Computed values

MoBr3 (molybdenum(III) bromide) in Pmmn, no. 59
functional: r²SCAN+D4
density: 4.72 g/cm^3
energy relative to competing phases: -73 meV/atom
measured: MoBr3 (phase not stated): density 4.89 g/cm³